{"formula": "Ca2CoPt3", "sg": "R-3m", "xc": "HSE06", "remark": "not the ground state", "magnetic moment per atom [Bohr magnetons per atom]": 0.32}
{"formula": "K6Fe2O5", "sg": "Cm", "xc": "PBEsol0", "magnetic moment per atom [Bohr magnetons per atom]": 0.00}
{"formula": "Co6Al", "sg": "R-3", "xc": "PBEsol", "magnetic moment per atom [Bohr magnetons per atom]": 1.37}
{"formula": "intermetallic Nb4CrMn3", "sg": "P4/mmm, No. 123", "xc": "PBEsol", "magnetic moment per atom [Bohr magnetons per atom]": 0.03}
{"formula": "intermetallic Pt3Ni3Zn2", "sg": "Pmmm, No. 47", "xc": "LDA", "magnetic moment per atom [Bohr magnetons per atom]": 0.17}
{"formula": "CrGa3", "sg": "I4/mmm", "case": "on the lattice of CrAl3", "xc": "HISS", "magnetic moment per atom [Bohr magnetons per atom]": 0.91}
{"formula": "Nb2RuIrO8 (niobium ruthenium iridium oxide)", "sg": "Imm2, No. 44", "xc": "r2SCAN", "magnetic moment per atom [Bohr magnetons per atom]": 0.08}
{"formula": "BaLuMn2O6 (barium lutetium manganese oxide)", "sg": "P4/mmm, No. 123", "xc": "r2SCAN", "magnetic moment per atom [Bohr magnetons per atom]": 0.70}
{"formula": "Na2CrF6 (sodium chromium fluoride)", "sg": "P-3, No. 147", "xc": "PBE+U", "magnetic moment per atom [Bohr magnetons per atom]": 0.22}
{"formula": "Co6PdRu", "sg": "Pmm2", "xc": "r2SCAN", "magnetic moment per atom [Bohr magnetons per atom]": 1.48}
{"formula": "MnPdP (manganese palladium phosphide)", "sg": "Pmmn, No. 59", "case": "parallel spins", "xc": "r2SCAN", "magnetic moment per atom [Bohr magnetons per atom]": 0.65}
{"formula": "gamma′-trinickel aluminide", "sg": "Pm-3m, No. 221", "xc": "LDA", "magnetic moment per atom [Bohr magnetons per atom]": 0.09, "experiment": "saturation moment per atom 0.0563 μB (magnetization measurement)"}